Simulation summary

We ran r²SCAN on the point defect V_O (q = 0) (next to 1 W) in WSc₂Ba₃O₉ (P3̄m1) (30-atom cell) and found that its maximum host-atom displacement is 0.198 Å.